compound & space group & system & functional & remark & electron affinity [eV] \\
\hline
Fe$_{4}$Sr$_{4}$O$_{11}$ & No. 65 & (021) slab, O-terminated, with Fe$_{4}$O$_{5}$ beneath, from the bulk band edges & HSE & - & 5.02 \\
MgSnAsP & Cc & (110) surface, ending in half a plane of As over Mg, As and Sn, from the bulk band edges & r2SCAN+rVV10 & - & 3.34 \\
CoGeS & No. 14 & (100) slab, S-terminated, with Co beneath, from the bulk band edges & HSE & - & 4.94 \\
GaZn$_{2}$CuTe$_{4}$ & No. 121 & (110) slab, CuGaTe$_{2}$-terminated, with Zn$_{2}$Te$_{2}$ beneath, from the bulk band edges & HSE & - & 3.56 \\
SmCs$_{3}$P$_{2}$S$_{8}$ & No. 14 & (100) slab, Cs-terminated, with S beneath, from the bulk band edges & r2SCAN+rVV10 & 4f levels left out & 2.02 \\
C$_{5}$H$_{3}$ClCuNS & No. 14 & (10-1) slab, H-terminated, with SCl, H and C beneath, from the bulk band edges & HSE & - & 2.87 \\
In$_{2}$Ag$_{2}$TeSe$_{3}$ & No. 5 & (110) slab, Ag-terminated, with Se beneath, from the bulk band edges & HSE & - & 4.71 \\
WMn$_{3}$O$_{6}$ & No. 148 & (01-12) slab, MnO$_{2}$-terminated, with Mn beneath, from the bulk band edges & HSE & - & 2.62 \\
BiAs$_{3}$S$_{6}$ & No. 11 & (10-2) slab, Bi-terminated, with S beneath, from the bulk band edges & HSE & - & 4.17 \\
BaY2O4 & Pnma & (100) surface, ending in half a plane of Ba over O, from the bulk band edges & r²SCAN & - & -0.51 \\
Tm$_{2}$BaS$_{4}$ & No. 62 & (100) slab, Ba-terminated, with S beneath, from the bulk band edges & r2SCAN+rVV10 & 4f levels left out & 2.45 \\
AlGaSb$_{2}$ & No. 115 & (001) slab, terminated by half a plane of Ga, with Sb beneath, from the bulk band edges & HSE & - & 3.70 \\
Sr$_{2}$VO$_{9}$P$_{2}$ & No. 9 & (10-1) slab, terminated by 2 O, with O beneath, from the bulk band edges & HSE & - & 4.07 \\
SrGeOSe$_{2}$ & No. 19 & (001) slab, Se-terminated, with Sr beneath, from the bulk band edges & r²SCAN & - & 2.68 \\
FeVO4·H2O & P-1 & (001) surface, ending in O over O and FeH2, from the bulk band edges & HSE & - & 4.64 \\
Ba$_{2}$Sb$_{2}$O$_{2}$Se$_{3}$ & No. 12 & (20-1) slab, Se-terminated, with Sb beneath, from the bulk band edges & HSE & - & 3.19 \\
(101)-oriented tetragonal BeCdSn$_{2}$P$_{4}$ surface & I-4, no. 82 & outermost layer half a plane of Cd, subsurface P, from the bulk band edges & HSE & - & 3.59 \\
ZnCd$_{3}$Se$_{4}$ & No. 215 & (110) slab, CdZnSe$_{2}$-terminated, with Se beneath, from the bulk band edges & r2SCAN+rVV10 & - & 4.86 \\
PtB2S4O16 & P-1 & (100) surface, ending in O over SO2, from the bulk band edges & HSE & - & 4.05 \\
Dion–Jacobson Nb$_{2}$BiCsO$_{7}$ & - & (210) slab, terminated by half a plane of O, with NbO$_{2}$ beneath, from the bulk band edges & HSE & - & 4.05 \\
tristrontium tungstate & No. 12 & (110) slab, terminated by half a plane of Sr, with O beneath, from the bulk band edges & HSE & - & -0.01 \\
Cr$_{2}$Al$_{4}$O$_{9}$ & No. 165 & (10-10) slab, O-terminated, with Al$_{2}$O$_{2}$ beneath, from the bulk band edges & r2SCAN+U & - & 3.40 \\
Sn$_{4}$MnTe$_{5}$ & No. 79 & (130) slab, Te-terminated, with MnSn$_{4}$Te$_{3}$ beneath, from the bulk band edges & r2SCAN+rVV10 & - & 3.88 \\
silver(I) dicyanamide & No. 152 & (11-20) slab, N-terminated, with 2 C, 2 N, N, 2 Ag (out of Ag$_{3}$C$_{2}$N$_{4}$) and 2 C beneath, from the bulk band edges & HSE & - & 3.04 \\
Cd$_{2}$Si$_{2}$As$_{3}$P & No. 5 & (110) slab, terminated by half a plane of As, with Cd beneath, from the bulk band edges & HSE & - & 3.13 \\
Al$_{2}$Ag$_{2}$SeS$_{3}$ & No. 5 & (001) slab, S-terminated, with Al beneath, from the bulk band edges & HSE & - & 3.94 \\
TaInSr$_{2}$O$_{6}$ & No. 12 & (001) slab, terminated by half a plane of In, with O beneath, from the bulk band edges & r²SCAN & - & 0.11 \\
Sn$_{2}$Ca$_{3}$Sr & No. 26 & (011) slab, Ca-terminated, with Sn and Ca beneath, from the bulk band edges & HSE & - & 2.39 \\
Ba3Bi2TeO9 & P-3c1 & (0001) surface, ending in half a plane of Te over 3 O, from the bulk band edges & HSE & - & 1.44 \\
half-Heusler RuTaSb & - & (111) slab, Sb-terminated, with Ru beneath, from the bulk band edges & HSE & - & 3.81 \\
Mn$_{3}$Cu$_{2}$O$_{8}$ & No. 12 & (100) slab, Cu-terminated, with 2 O beneath, from the bulk band edges & HSE & - & 4.47 \\
IrIn$_{2}$BiO$_{8}$ & No. 65 & (010) slab, terminated by 2 O, with BiIn$_{2}$IrO$_{4}$ beneath, from the bulk band edges & HSE & - & 5.86 \\